Calculated properties

Calculations on Mo(CO)2(a) → Mo(CO)(a) + CO(a) on the molybdenum (321) surface with rev-vdW-DF2 (remark: the saddle has no imaginary mode on a rigid slab) yield a Mo-C distance in the transition state (breaking bond) of 2.92 Å, a net Bader charge on the adsorbate in the transition state of -2.00 e and a zero-point correction to the forward barrier of 0.00 eV.